{"compound": "CrTiCN", "space_group": "P-1", "system": "neutral Cr-site vacancy (V_Cr) (next to 4 C and 2 N), 32-atom supercell, elemental reference states", "method": "DFT-PBEsol", "defect formation energy [eV]": 3.81}
{"compound": "In2Ga3As3Sb2", "space_group": "Cm", "system": "(010) surface, film thickness 4.2 Å", "method": "PET-OMat-S (machine-learned potential)", "surface energy [J/m²]": 0.35}
{"compound": "SnTaO3", "space_group": "C2", "system": "In substitutional on Sn (In_Sn) (site 2 of 2), 1 out of 6", "method": "hybrid DFT (HSE06)", "theoretical gap between filled and empty levels [eV]": 0.000}
{"compound": "Co2Pd2Ni3", "space_group": "R3m", "method": "EAM (force field)", "lowest optical phonon at the zone centre (negative if imaginary) [cm⁻¹]": 49.65}